We ran BEEF-vdW on rev-vdW-DF2 geometries on an ordered monolayer of the thiol C11H25NS (R-SH → RS* + ½ H2, R = 11-aminoundecyl) on pristine (0001) facet of Co (molecular coverage 5.44 nm⁻², 2 per periodic cell) (remark: not checked against measurements) and found that its energy change per molecule on reaction of the gas with the uncoated surface (negative if energy is released) is -1.92 eV and its work function of the unfunctionalized surface is 5.14 eV.

When an ordered monolayer of the phosphonic acid C12H27O3P (R-PO(OH)2 → RPO3* + H2, R = dodecyl) on pristine (111) facet of Al (molecular coverage 3.63 nm⁻², 1 per periodic cell) is calculated with rev-vdW-DF2 (remark: not checked against measurements; a thicker slab binds a little more weakly), the energy change per molecule on reaction of the gas with the uncoated surface (negative if energy is released) is -4.12 eV and the monolayer formation energy per unit area from the uncoated surface and the gas (negative if favourable) is -14.9 eV/nm².

When an ordered monolayer of the thiol C6HF5S (R-SH → RS* + ½ H2, R = pentafluorophenyl) on bare TiN(100) (3.2 molecules per nm², 2 per cell) is calculated with optB88-vdW on rev-vdW-DF2 geometries (remark: not checked against measurements), the energy change per molecule on reaction of the gas with the uncoated surface (negative if energy is released) is -1.92 eV.

We ran rev-vdW-DF2 on an ordered monolayer of the thiol C4H10S (R-SH → RS* + H*, R = butyl, H* on a surface anion) on clean GaN(101̄0) surface (molecular coverage 3.04 nm⁻², 1 per periodic cell) (remark: not checked against measurements) and found that its energy change per molecule on reaction of the gas with the uncoated surface (negative if energy is released) is -3.00 eV and its monolayer formation energy per unit area from the uncoated surface and the gas (negative if favourable) is -9.1 eV/nm².

We ran optB88-vdW on rev-vdW-DF2 geometries on an ordered monolayer of the carboxylic acid C12H22O2 (R-COOH → RCOO* + ½ H2, R = undec-10-enyl) on bare Cu(100) (5.26 molecules per nm², 2 per cell) (remark: not checked against measurements) and found that its energy change per molecule on reaction of the gas with the uncoated surface (negative if energy is released) is -2.26 eV.

We ran BEEF-vdW on rev-vdW-DF2 geometries on an ordered monolayer of the phosphonic acid C11H25O3P (R-PO(OH)2 → RPO3H* + ½ H2, R = undecyl) on bare RuAl(110) (3.99 molecules per nm², 1 per cell) (remark: not checked against measurements; r2SCAN+rVV10's magnetism here may be an artefact) and found that its energy change per molecule on reaction of the gas with the uncoated surface (negative if energy is released) is -2.01 eV and its work function of the unfunctionalized surface is 4.90 eV.

We ran rev-vdW-DF2 on an ordered monolayer of the alcohol C10H5F17O (R-OH → RO* + H*, R = 1H,1H,2H,2H-perfluorodecyl, H* on a surface anion) on bare tetragonal SrTiO3(001), TiO2-ended (1.65 molecules per nm², 1 per cell) (remark: not checked against measurements) and found that its energy change per molecule on reaction of the gas with the uncoated surface (negative if energy is released) is -2.41 eV and its monolayer formation energy per unit area from the uncoated surface and the gas (negative if favourable) is -4.0 eV/nm².

When an ordered monolayer of the phosphonic acid C12H24F3O3P (R-PO(OH)2 → RPO3H* + H*, R = 12,12,12-trifluorododecyl, H* on a surface anion) on bare (101) surface of anatase TiO₂ (molecular coverage 2.58 nm⁻², 1 per periodic cell) is calculated with BEEF-vdW on rev-vdW-DF2 geometries (remark: not checked against measurements), the energy change per molecule on reaction of the gas with the uncoated surface (negative if energy is released) is -2.55 eV.

When an ordered monolayer of the carboxylic acid C7HF5O2 (R-COOH → RCOO* + H*, R = pentafluorophenyl, H* on a surface anion) on bare (001)-oriented monoclinic WO₃ surface (molecular coverage 1.84 nm⁻², 1 per periodic cell) is calculated with r2SCAN+rVV10 on rev-vdW-DF2 geometries (remark: not checked against measurements; protons moved, so the layer isn't quite the equation's product), the energy change per molecule on reaction of the gas with the uncoated surface (negative if energy is released) is -1.64 eV.